Computed values

- near-interface O vacancy in GeO₂/Ge(001), z = 3.5 Å into a-GeO₂ (z = 0 at interface 2), bonding neighbors: 2 Ge: HSE06 (remark: one site in one model; one charge is only metastable; this method missed its lab check) thermodynamic transition level ε(-1/-2) relative to the valence band maximum of amorphous GeO₂ 4.56 eV, EC − Et (-1/-2, a-GeO₂) 0.62 eV